Computed values

With HSE06 on r2SCAN geometries, we obtain for an In atom (neighbours O at 2.06, 2.10, 2.18, 2.21 and 2.24 Å; nearest metal Ga at 3.13 Å; 5.1 Å from the defect) at an O vacancy holding two H (charge +1; as one H on metal and a hydroxyl; the missing O was bonded to 1 In and 2 Ga; nearest metals Ga at 2.0 Å, Ga at 2.2 Å, In at 2.3 Å, Zn at 2.9 Å and Zn at 3.0 Å) in amorphous InGaZnO$_4$ (a-InGaZnO$_4$) (remark: not checked against measurements; a learned potential made the glass; it may ionize in a larger cell; this method's Ga and In couplings were 30 to 70% too small in two measured radicals; the isotropic part lacks core polarization; this form is never the stable one in HSE06) an isotropic hyperfine parameter a for In-115 of 279 MHz, a weakest principal hyperfine coupling to the indium-115 nucleus of 275 MHz, an intermediate-magnitude principal value of the ¹¹⁵In hyperfine tensor of 275 MHz and a ¹¹⁵In hyperfine coupling tensor principal component (largest in magnitude) of 286 MHz. Calculations on an In atom (neighbours O at 2.10, 2.11, 2.14, 2.19 and 2.33 Å; nearest metal Zn at 2.90 Å; 1.91 Å from the defect) at an O vacancy (charge +1; the missing O was bonded to 2 In, 1 Ga and 1 Zn; nearest metals In at 1.7 Å, In at 1.9 Å, Ga at 2.2 Å, Zn at 3.0 Å and Ga at 3.4 Å) in non-crystalline In–Ga–Zn oxide with [In]:[Ga]:[Zn] = 3:1:2 with DFT-r2SCAN (remark: not checked against measurements; a learned potential made the glass; it may ionize in a larger cell; this method's Ga and In couplings were 30 to 70% too small in two measured radicals; the isotropic part lacks core polarization; this form is never the stable one in HSE06) yield an isotropic hyperfine parameter a for In-115 of 936 MHz, a weakest principal hyperfine coupling to the indium-115 nucleus of 892 MHz, an intermediate-magnitude principal value of the ¹¹⁵In hyperfine tensor of 894 MHz and a ¹¹⁵In hyperfine coupling tensor principal component (largest in magnitude) of 1023 MHz. Calculations on an In atom (neighbours O at 2.06, 2.13, 2.14, 2.19 and 2.24 Å; nearest metal Zn at 2.99 Å; 4.34 Å from the defect) at an O vacancy holding two H (charge +1; as two H on metals; the missing O was bonded to 1 In, 1 Ga and 2 Zn; nearest metals In at 1.8 Å, Zn at 2.2 Å, Zn at 2.2 Å, Ga at 2.3 Å and Zn at 3.5 Å) in non-crystalline In–Ga–Zn oxide with [In]:[Ga]:[Zn] = 2:1:1 with DFT-r2SCAN (remark: a learned potential made the glass; the structure isn't a minimum in HSE06; this method's Ga and In couplings were 30 to 70% too small in two measured radicals; the isotropic part lacks core polarization; this form is never the stable one in HSE06) yield an isotropic hyperfine parameter a for In-115 of -29.3 MHz, a weakest principal hyperfine coupling to the indium-115 nucleus of -27.5 MHz, an intermediate-magnitude principal value of the ¹¹⁵In hyperfine tensor of -29.8 MHz and a ¹¹⁵In hyperfine coupling tensor principal component (largest in magnitude) of -30.5 MHz. Calculations on an In atom (neighbours O at 2.05, 2.07, 2.21 and 2.46 Å; nearest metal Ga at 3.00 Å; 3.46 Å from the defect) with the most spin in its sphere at an O vacancy holding one H (charge 0; as H on metal; the missing O was bonded to 1 In and 2 Ga; nearest metals Ga at 1.9 Å, Ga at 1.9 Å, Zn at 3.0 Å, Ga at 3.1 Å and Ga at 3.2 Å) in non-crystalline In–Ga–Zn oxide with [In]:[Ga]:[Zn] = 1:2:1 with HSE06 on r2SCAN geometries (remark: not checked against measurements; a learned potential made the glass; this method's Ga and In couplings were 30 to 70% too small in two measured radicals; the isotropic part lacks core polarization; this form is never the stable one in HSE06) yield an isotropic hyperfine parameter a for In-115 of 5520 MHz, a weakest principal hyperfine coupling to the indium-115 nucleus of 5430 MHz, an intermediate-magnitude principal value of the ¹¹⁵In hyperfine tensor of 5434 MHz and a ¹¹⁵In hyperfine coupling tensor principal component (largest in magnitude) of 5695 MHz. Calculations on an In atom (neighbours O at 2.03, 2.10, 2.12 and 2.15 Å; nearest metal In at 3.04 Å; 2.24 Å from the defect) at an O vacancy (charge +1; the missing O was bonded to 4 In; nearest metals In at 1.8 Å, In at 2.1 Å, In at 2.2 Å, In at 2.6 Å and In at 3.6 Å) in non-crystalline In–Ga–Zn oxide with [In]:[Ga]:[Zn] = 4:1:1 with LAK on r2SCAN geometries (remark: not checked against measurements; a learned potential made the glass; the isotropic part lacks core polarization; this form is never the stable one in HSE06) yield an isotropic hyperfine parameter a for In-115 of 88.0 MHz, a weakest principal hyperfine coupling to the indium-115 nucleus of 76.0 MHz, an intermediate-magnitude principal value of the ¹¹⁵In hyperfine tensor of 78.0 MHz and a ¹¹⁵In hyperfine coupling tensor principal component (largest in magnitude) of 110 MHz. With HSE06 on r2SCAN geometries, we obtain for an In atom (neighbours O at 2.05, 2.06, 2.18, 2.18 and 2.21 Å; nearest metal In at 2.98 Å; 5.21 Å from the defect) at an O vacancy (charge +1; the missing O was bonded to 2 In and 2 Zn; nearest metals Zn at 1.7 Å, In at 2.1 Å, In at 2.2 Å, Zn at 2.9 Å and Zn at 3.4 Å) in non-crystalline In–Ga–Zn oxide with [In]:[Ga]:[Zn] = 5:1:3 (remark: not checked against measurements; a learned potential made the glass; the structure isn't a minimum in HSE06; it may ionize in a larger cell; this method's Ga and In couplings were 30 to 70% too small in two measured radicals; the isotropic part lacks core polarization; this form is never the stable one in HSE06) an isotropic hyperfine parameter a for In-115 of 103 MHz, a weakest principal hyperfine coupling to the indium-115 nucleus of 99.0 MHz, an intermediate-magnitude principal value of the ¹¹⁵In hyperfine tensor of 99.0 MHz and a ¹¹⁵In hyperfine coupling tensor principal component (largest in magnitude) of 110 MHz. Calculations on an In atom (neighbours O at 2.07, 2.11, 2.23, 2.26 and 2.30 Å; nearest metal Ga at 3.14 Å; 4.44 Å from the defect) at an O vacancy (charge +1; the missing O was bonded to 1 In and 2 Ga; nearest metals Ga at 2.0 Å, In at 2.1 Å, Ga at 2.6 Å, Ga at 2.9 Å and In at 3.6 Å) in amorphous In-Ga-O with In:Ga = 2:1 with DFT-r2SCAN (remark: not checked against measurements; a learned potential made the glass; the structure isn't a minimum in HSE06; it may ionize in a larger cell; this method's Ga and In couplings were 30 to 70% too small in two measured radicals; the isotropic part lacks core polarization; this form is never the stable one in HSE06) yield an isotropic hyperfine parameter a for In-115 of 490 MHz, a weakest principal hyperfine coupling to the indium-115 nucleus of 485 MHz, an intermediate-magnitude principal value of the ¹¹⁵In hyperfine tensor of 486 MHz and a ¹¹⁵In hyperfine coupling tensor principal component (largest in magnitude) of 499 MHz. Calculations on an In atom (neighbours O at 2.14, 2.14, 2.16, 2.17, 2.23 and 2.28 Å; nearest metal In at 3.25 Å; 4.87 Å from the defect) at an O vacancy holding two H (charge +1; as H2; the missing O was bonded to 3 Ga; nearest metals Ga at 1.8 Å, Ga at 2.2 Å, Ga at 2.3 Å, Ga at 3.3 Å and In at 3.4 Å) in amorphous In-Ga-O with In:Ga = 1:1 with HSE06 on r2SCAN geometries (remark: not checked against measurements; a learned potential made the glass; it may ionize in a larger cell; this method's Ga and In couplings were 30 to 70% too small in two measured radicals; the isotropic part lacks core polarization; this form is never the stable one in HSE06) yield an isotropic hyperfine parameter a for In-115 of 218 MHz, a weakest principal hyperfine coupling to the indium-115 nucleus of 213 MHz, an intermediate-magnitude principal value of the ¹¹⁵In hyperfine tensor of 214 MHz and a ¹¹⁵In hyperfine coupling tensor principal component (largest in magnitude) of 227 MHz.